First-principles data

Formula  Case  Method  Remark  Result
the gas-phase reaction Ga(iBu)3 → GaH(iBu)2 + Me2C=CH2  -  PBE0-D3(BJ)  -  magnitude of the transition state's imaginary frequency 650 cm-1; C-H distance in the transition state (breaking bond) 1.728 Å; Ga-C distance in the transition state (breaking bond) 2.150 Å; Ga-H distance in the transition state (forming bond) 1.669 Å
gas-phase reaction SbF3 + H2O → SbF2(OH) + HF  -  PBE0-D3(BJ)  -  magnitude of the transition state's imaginary frequency 534 cm-1; O-H distance in the transition state (breaking bond) 1.138 Å; Sb-F distance in the transition state (breaking bond) 2.256 Å; F-H distance in the transition state (forming bond) 1.220 Å; Sb-O distance in the transition state (forming bond) 2.090 Å
gas-phase reaction Ti(OMe)3(OEt) → TiH(OMe)3 + MeCHO  -  PBE0-D3(BJ)  -  magnitude of the transition state's imaginary frequency 117 cm-1; C-H distance in the transition state (breaking bond) 2.133 Å; Ti-O distance in the transition state (breaking bond) 2.533 Å; Ti-H distance in the transition state (forming bond) 1.740 Å
gas-phase reaction BH2OCH(CH2N(CH3)2)(CH3) → CH3N(CH3)CH2CHCH2 + BH2OH  -  PBE0-D3(BJ)  -  magnitude of the transition state's imaginary frequency 1528 cm-1; C-H distance in the transition state (breaking bond) 1.60 Å; C-O distance in the transition state (breaking bond) 1.616 Å; O-H distance in the transition state (forming bond) 1.132 Å
gas-phase reaction Zn(NMe2)2 + H2O → Zn(NMe2)(OH) + HNMe2  -  PBE0-D3(BJ)  -  magnitude of the transition state's imaginary frequency 923 cm-1; O-H distance in the transition state (breaking bond) 1.168 Å; Zn-N distance in the transition state (breaking bond) 1.944 Å; N-H distance in the transition state (forming bond) 1.355 Å; Zn-O distance in the transition state (forming bond) 2.090 Å
the gas-phase reaction Ge(iPr)Cl3 → GeHCl3 + propene  -  PBE0-D3(BJ)  -  magnitude of the transition state's imaginary frequency 779 cm-1; C-H distance in the transition state (breaking bond) 1.808 Å; Ge-C distance in the transition state (breaking bond) 2.103 Å; Ge-H distance in the transition state (forming bond) 1.638 Å
gas-phase reaction RuCp(allyl)(CO) + NH3 → Ru(allyl)(NH2)(CO) + CpH  -  PBE0-D3(BJ)  -  magnitude of the transition state's imaginary frequency 930 cm-1; N-H distance in the transition state (breaking bond) 1.468 Å; Ru-C distance in the transition state (breaking bond) 3.002 Å; C-H distance in the transition state (forming bond) 1.258 Å; Ru-N distance in the transition state (forming bond) 2.083 Å
gas-phase reaction BH2(NHtBu) → BH + tBuNH2  -  PBE0-D3(BJ)  -  magnitude of the transition state's imaginary frequency 1389 cm-1; B-H distance in the transition state (breaking bond) 1.503 Å; B-N distance in the transition state (breaking bond) 1.507 Å; N-H distance in the transition state (forming bond) 1.165 Å
gas-phase reaction Ir(EtCp)(chd) + H2 → IrH(chd) + EtCpH  chd: 1,3-cyclohexadiene  PBE0-D3(BJ)  -  magnitude of the transition state's imaginary frequency 620 cm-1; H-H distance in the transition state (breaking bond) 1.933 Å; Ir-C distance in the transition state (breaking bond) 2.408 Å; C-H distance in the transition state (forming bond) 1.714 Å; Ir-H distance in the transition state (forming bond) 1.583 Å
gas-phase reaction Ti(C5Me5)(OMe)3 + HF → Ti(C5Me5)F(OMe)2 + MeOH  -  PBE0-D3(BJ)  -  magnitude of the transition state's imaginary frequency 317 cm-1; F-H distance in the transition state (breaking bond) 1.129 Å; Ti-O distance in the transition state (breaking bond) 1.997 Å; O-H distance in the transition state (forming bond) 1.188 Å; Ti-F distance in the transition state (forming bond) 2.333 Å
gas-phase reaction GeH3(NEt2) → GeH2 + HNEt2  -  PBE0-D3(BJ)  -  magnitude of the transition state's imaginary frequency 1472 cm-1; Ge-H distance in the transition state (breaking bond) 1.612 Å; Ge-N distance in the transition state (breaking bond) 1.993 Å; N-H distance in the transition state (forming bond) 1.507 Å
the gas-phase reaction Ru(MeCp)(dmpd) + NH3 → Ru(MeCp)(NH2) + Hdmpd  dmpd: 2,4-dimethylpentadienyl  PBE0-D3(BJ)  -  magnitude of the transition state's imaginary frequency 956 cm-1; N-H distance in the transition state (breaking bond) 1.439 Å; Ru-C distance in the transition state (breaking bond) 3.454 Å; C-H distance in the transition state (forming bond) 1.275 Å; Ru-N distance in the transition state (forming bond) 2.068 Å
gas-phase reaction Ni(dmamp)2 + HF → NiF(dmamp) + Hdmamp  dmamp: 1-dimethylamino-2-methyl-2-propoxo  PBE0-D3(BJ)  a ground state's spin is unsure  magnitude of the transition state's imaginary frequency 93 cm-1; F-H distance in the transition state (breaking bond) 1.445 Å; Ni-O distance in the transition state (breaking bond) 2.163 Å; O-H distance in the transition state (forming bond) 1.023 Å; Ni-F distance in the transition state (forming bond) 2.093 Å
the gas-phase reaction Ga(dmap)3 + H2O → Ga(OH)(dmap)2 + Hdmap  dmap: 1-dimethylamino-2-propoxo  PBE0-D3(BJ)  -  magnitude of the transition state's imaginary frequency 735 cm-1; O-H distance in the transition state (breaking bond) 1.152 Å; Ga-O distance in the transition state (breaking bond) 2.180 Å; O-H distance in the transition state (forming bond) 1.249 Å; Ga-O distance in the transition state (forming bond) 2.038 Å
gas-phase reaction BCl2(OEt) → BHCl2 + MeCHO  -  PBE0-D3(BJ)  -  magnitude of the transition state's imaginary frequency 353 cm-1; C-H distance in the transition state (breaking bond) 1.937 Å; B-O distance in the transition state (breaking bond) 1.588 Å; B-H distance in the transition state (forming bond) 1.246 Å
gas-phase reaction SeI2 + H2O → SeI(OH) + HI  -  PBE0-D3(BJ)  -  magnitude of the transition state's imaginary frequency 784 cm-1; O-H distance in the transition state (breaking bond) 1.264 Å; Se-I distance in the transition state (breaking bond) 3.213 Å; I-H distance in the transition state (forming bond) 1.851 Å; Se-O distance in the transition state (forming bond) 1.888 Å
the gas-phase reaction ZnHI → Zn + HI  -  PBE0-D3(BJ)  -  magnitude of the transition state's imaginary frequency 828 cm-1; Zn-H distance in the transition state (breaking bond) 1.598 Å; Zn-I distance in the transition state (breaking bond) 2.775 Å; I-H distance in the transition state (forming bond) 2.299 Å
the gas-phase reaction Ru(EtCp)Et(CO)2 + SiH4 → Ru(EtCp)H(CO)2 + SiH3Et  -  PBE0-D3(BJ)  -  magnitude of the transition state's imaginary frequency 550 cm-1; Si-H distance in the transition state (breaking bond) 1.609 Å; Ru-C distance in the transition state (breaking bond) 2.872 Å; Ru-H distance in the transition state (forming bond) 2.270 Å; C-Si distance in the transition state (forming bond) 2.284 Å
gas-phase reaction CH2CHOH → CH2CO + H2  -  PBE0-D3(BJ)  -  magnitude of the transition state's imaginary frequency 1965 cm-1; C-H distance in the transition state (breaking bond) 1.34 Å; O-H distance in the transition state (breaking bond) 1.397 Å; H-H distance in the transition state (forming bond) 0.978 Å
gas-phase reaction As(OEt)3 → As(OH)(OEt)2 + C2H4  -  PBE0-D3(BJ)  -  magnitude of the transition state's imaginary frequency 1724 cm-1; C-H distance in the transition state (breaking bond) 1.319 Å; O-C distance in the transition state (breaking bond) 2.024 Å; O-H distance in the transition state (forming bond) 1.353 Å
gas-phase reaction Ti(OiPr)4 + H2O → Ti(OH)(OiPr)3 + iPrOH  -  PBE0-D3(BJ)  -  magnitude of the transition state's imaginary frequency 798 cm-1; O-H distance in the transition state (breaking bond) 1.268 Å; Ti-O distance in the transition state (breaking bond) 2.052 Å; O-H distance in the transition state (forming bond) 1.140 Å; Ti-O distance in the transition state (forming bond) 2.089 Å
the gas-phase reaction SiI4 + H2O → SiI3(OH) + HI  -  PBE0-D3(BJ)  -  magnitude of the transition state's imaginary frequency 132 cm-1; O-H distance in the transition state (breaking bond) 1.049 Å; Si-I distance in the transition state (breaking bond) 3.088 Å; I-H distance in the transition state (forming bond) 2.106 Å; Si-O distance in the transition state (forming bond) 1.782 Å
gas-phase reaction Ba(dmap)2 + H2O → Ba(OH)(dmap) + Hdmap  dmap: 1-dimethylamino-2-propoxo  PBE0-D3(BJ)  -  magnitude of the transition state's imaginary frequency 326 cm-1; O-H distance in the transition state (breaking bond) 1.255 Å; Ba-O distance in the transition state (breaking bond) 2.650 Å; O-H distance in the transition state (forming bond) 1.157 Å; Ba-O distance in the transition state (forming bond) 2.603 Å
gas-phase reaction SiI3OC(CH3)(CHC(CH3)(O)) → CH3CCC(CH3)O + SiI3OH  -  PBE0-D3(BJ)  -  magnitude of the transition state's imaginary frequency 1118 cm-1; C-H distance in the transition state (breaking bond) 1.197 Å; C-O distance in the transition state (breaking bond) 2.251 Å; O-H distance in the transition state (forming bond) 1.517 Å
gas-phase reaction In(Me-amd) + H2O → In(OH) + HMe-amd  Me-amd: N,N'-dimethylacetamidinato  PBE0-D3(BJ)  -  magnitude of the transition state's imaginary frequency 62 cm-1; O-H distance in the transition state (breaking bond) 1.037 Å; In-N distance in the transition state (breaking bond) 3.003 Å; N-H distance in the transition state (forming bond) 1.570 Å; In-O distance in the transition state (forming bond) 2.429 Å
gas-phase reaction SiH3(NiPr2) → SiH4 + iPrN=CMe2  -  PBE0-D3(BJ)  -  magnitude of the transition state's imaginary frequency 702 cm-1; C-H distance in the transition state (breaking bond) 1.992 Å; Si-N distance in the transition state (breaking bond) 1.858 Å; Si-H distance in the transition state (forming bond) 1.696 Å
gas-phase reaction Al(iPr-amd)I2 → AlHI2 + CH3CH(CH3)NC(CH3)NC(CH3)CH3  iPr-amd: N,N'-diisopropylacetamidinate  PBE0-D3(BJ)  a bond opens before this saddle, over an unknown barrier  magnitude of the transition state's imaginary frequency 361 cm-1; C-H distance in the transition state (breaking bond) 1.787 Å; Al-N distance in the transition state (breaking bond) 3.016 Å; Al-H distance in the transition state (forming bond) 1.615 Å
gas-phase reaction InMe2(dmp) + NH3 → InMe2(NH2) + NMe2Pr  dmp: 3-dimethylaminopropyl  PBE0-D3(BJ)  -  magnitude of the transition state's imaginary frequency 1419 cm-1; N-H distance in the transition state (breaking bond) 1.255 Å; In-C distance in the transition state (breaking bond) 2.797 Å; C-H distance in the transition state (forming bond) 1.476 Å; In-N distance in the transition state (forming bond) 2.234 Å
gas-phase reaction Cu(hfac)2 + H2 → CuH(hfac) + Hhfac  hfac: hexafluoroacetylacetonato  PBE0-D3(BJ)  -  magnitude of the transition state's imaginary frequency 761 cm-1; H-H distance in the transition state (breaking bond) 0.961 Å; Cu-O distance in the transition state (breaking bond) 2.960 Å; O-H distance in the transition state (forming bond) 1.285 Å; Cu-H distance in the transition state (forming bond) 1.617 Å
gas-phase reaction GeH4 + HF → GeH3F + H2  -  PBE0-D3(BJ)  a structure keeps a stray imaginary mode  magnitude of the transition state's imaginary frequency 1165 cm-1; F-H distance in the transition state (breaking bond) 1.268 Å; Ge-H distance in the transition state (breaking bond) 1.858 Å; H-H distance in the transition state (forming bond) 0.924 Å; Ge-F distance in the transition state (forming bond) 2.057 Å
gas-phase reaction Ir(thd)(C2H4)2 + H2 → IrH(C2H4)2 + Hthd  thd: 2,2,6,6-tetramethyl-3,5-heptanedionato  PBE0-D3(BJ)  -  magnitude of the transition state's imaginary frequency 423 cm-1; H-H distance in the transition state (breaking bond) 0.908 Å; Ir-O distance in the transition state (breaking bond) 2.919 Å; O-H distance in the transition state (forming bond) 1.488 Å; Ir-H distance in the transition state (forming bond) 1.734 Å
gas-phase reaction Ir(hfac)(CO)2 + H2 → IrH(CO)2 + Hhfac  hfac: hexafluoroacetylacetonato  ωB97M-V  -  magnitude of the transition state's imaginary frequency 844 cm-1; H-H distance in the transition state (breaking bond) 0.965 Å; Ir-O distance in the transition state (breaking bond) 3.081 Å; O-H distance in the transition state (forming bond) 1.354 Å; Ir-H distance in the transition state (forming bond) 1.707 Å